Simulation summary

| compound | space group | method | remark | magnetic moment [μB per atom] |
|---|---|---|---|---|
| Li2Ag2TiS4 | I-42m | HSE | - | 0.00 |
| orthorhombic osmium tetrafluoride | Fdd2 | r2SCAN+rVV10 | the magnetic order is undecided | 0.40 |
| triclinic AlO₂H₂F | P1̄ | rev-vdW-DF2 | - | 0.00 |
| tetragonal BeY₂B₂O₇ | P4̄2₁m | r²SCAN | - | 0.00 |
| monoclinic Re₂CrRbAs₃ | P2₁/m | r2SCAN+rVV10 | - | 0.00 |
| tetragonal WFe₂O₆ | I4/mmm | GGA-PBE | - | 0.00 |
| tetragonal barium oxide | P4/nmm | r2SCANh | - | 0.00 |
| tetragonal Y₃SbO₄ | P4/mmm | GGA-PBE | - | 0.00 |
| monoclinic V₂F₅ | C2/c | r²SCAN | - | 0.71 |
| triclinic HIClO | P1̄ | r2SCAN+D4 | - | 0.00 |
| Pa2VRe3 | P63/mmc | r²SCAN | - | 0.00 |
| Na2V2B2O9 | R-3 | r²SCAN | - | 0.00 |